{"compound": "SrHgAl2Br8", "space_group": "R-3, #148", "method": "r2SCAN+rVV10", "nearest-neighbour Al–Br distance [Å]": 2.24, "nearest-neighbour Sr–Br distance [Å]": 3.06, "nearest-neighbour Hg–Br distance [Å]": 3.80}
{"compound": "CsNaHgF6", "space_group": "P312, #149", "method": "r2SCAN meta-GGA", "nearest-neighbour Hg–F distance [Å]": 2.08, "nearest-neighbour Na–F distance [Å]": 2.30, "nearest-neighbour Cs–F distance [Å]": 2.98}
{"compound": "TbFe5P3", "space_group": "Pnma, #62", "method": "r2SCAN meta-GGA", "nearest-neighbour Fe–P distance [Å]": 2.26, "nearest-neighbour Tb–P distance [Å]": 2.83}
{"compound": "Ni2Pt", "space_group": "Pm, #6", "method": "r2SCAN meta-GGA", "nearest-neighbour spacing d(Ni–Ni) [Å]": 2.47, "nearest-neighbour Ni–Pt distance [Å]": 2.52}
{"compound": "YPt2Ge3", "space_group": "C2/m", "method": "r2SCAN meta-GGA", "nearest-neighbour spacing d(Ge–Ge) [Å]": 2.39, "nearest-neighbour Pt–Ge distance [Å]": 2.49, "nearest-neighbour Y–Ge distance [Å]": 2.95}
{"compound": "CsRbGd2S4", "space_group": "P-6m2, #187", "method": "r2SCAN+rVV10", "nearest-neighbour Gd–S distance [Å]": 2.79, "nearest-neighbour Rb–S distance [Å]": 3.31, "nearest-neighbour Cs–S distance [Å]": 3.46}
{"compound": "Ba2PtSn2", "space_group": "C2/m", "method": "r2SCAN meta-GGA", "nearest-neighbour Pt–Sn distance [Å]": 2.73, "nearest-neighbour Ba–Sn distance [Å]": 3.47}
{"compound": "Ti3BiTe", "space_group": "P21/m, #11", "method": "r2SCAN meta-GGA", "nearest-neighbour Ti–Te distance [Å]": 2.83, "nearest-neighbour Ti–Bi distance [Å]": 2.87}
{"compound": "Ni2PtSn", "space_group": "P4/mmm, #123", "method": "r2SCAN meta-GGA", "nearest-neighbour Ni–Pt distance [Å]": 2.68, "nearest-neighbour Ni–Sn distance [Å]": 2.68}
{"compound": "MgPtCm2O6", "space_group": "P21/c, #14", "method": "r2SCAN meta-GGA", "nearest-neighbour Pt–O distance [Å]": 2.02, "nearest-neighbour Mg–O distance [Å]": 2.05, "Cm–O nearest-neighbor distance [Å]": 2.32}
{"compound": "MgRh3B", "space_group": "Imm2", "method": "r2SCAN meta-GGA", "nearest-neighbour Rh–B distance [Å]": 2.11, "nearest-neighbour Mg–Rh distance [Å]": 2.73}
{"compound": "AuInF6", "space_group": "P41212", "method": "r2SCAN meta-GGA", "nearest-neighbour Au–F distance [Å]": 1.92, "nearest-neighbour In–F distance [Å]": 2.04}
{"compound": "Sr2Al3Ge", "space_group": "R-3m, #166", "method": "r2SCAN meta-GGA", "nearest-neighbour spacing d(Al–Al) [Å]": 2.84, "nearest-neighbour Al–Ge distance [Å]": 2.96, "nearest-neighbour Sr–Ge distance [Å]": 3.33}
{"compound": "BaSn3As3", "space_group": "R-3, #148", "method": "r2SCAN+rVV10", "nearest-neighbour Sn–As distance [Å]": 2.71, "nearest-neighbour Ba–As distance [Å]": 3.26}
{"compound": "Sr4PtAsO", "space_group": "I4mm, #107", "method": "r2SCAN+rVV10", "nearest-neighbour Sr–O distance [Å]": 2.42, "nearest-neighbour Sr–Pt distance [Å]": 3.00, "nearest-neighbour Sr–As distance [Å]": 3.06}
{"compound": "LaPdCuSi2", "space_group": "I-4m2, #119", "method": "r2SCAN meta-GGA", "nearest-neighbour spacing d(Si–Si) [Å]": 2.43, "nearest-neighbour Cu–Si distance [Å]": 2.46, "nearest-neighbour Pd–Si distance [Å]": 2.46, "nearest-neighbour La–Si distance [Å]": 3.23}
{"compound": "CsGeSbTe3", "space_group": "P21/m, #11", "method": "r2SCAN+rVV10", "nearest-neighbour Ge–Te distance [Å]": 2.68, "nearest-neighbour Sb–Te distance [Å]": 2.97, "nearest-neighbour Cs–Ge distance [Å]": 3.82}
{"compound": "Sc2Ru4GaAl", "space_group": "P4/mmm, #123", "method": "r2SCAN meta-GGA", "nearest-neighbour Ru–Al distance [Å]": 2.67, "nearest-neighbour Sc–Ru distance [Å]": 2.67, "nearest-neighbour Ru–Ga distance [Å]": 2.68}
{"compound": "C10H7NO2", "space_group": "P-1, #2", "method": "r2SCAN+rVV10", "nearest-neighbour C–H distance [Å]": 1.08, "nearest-neighbour C–O distance [Å]": 1.20, "nearest-neighbour C–N distance [Å]": 1.30, "nearest-neighbour spacing d(C–C) [Å]": 1.35}
{"compound": "Sc2IrGa8", "space_group": "P4/mmm", "method": "r2SCAN meta-GGA", "nearest-neighbour Ir–Ga distance [Å]": 2.51, "nearest-neighbour spacing d(Ga–Ga) [Å]": 2.79, "nearest-neighbour Sc–Ga distance [Å]": 2.86}
{"compound": "Sc3Ni2Si3", "space_group": "Cmcm, #63", "method": "r2SCAN meta-GGA", "nearest-neighbour Ni–Si distance [Å]": 2.29, "nearest-neighbour Sc–Si distance [Å]": 2.77}
{"compound": "Ca4In3", "space_group": "R-3m", "method": "r2SCAN meta-GGA", "nearest-neighbour Ca–In distance [Å]": 3.28}
{"compound": "AgSbSe2", "space_group": "C2/c", "method": "r2SCAN+rVV10", "nearest-neighbour Ag–Se distance [Å]": 2.53, "nearest-neighbour Sb–Se distance [Å]": 2.64}
{"compound": "MnRu3Ga2", "space_group": "Cmmm, #65", "method": "r2SCAN meta-GGA", "nearest-neighbour Ru–Ga distance [Å]": 2.55, "nearest-neighbour Mn–Ru distance [Å]": 2.59}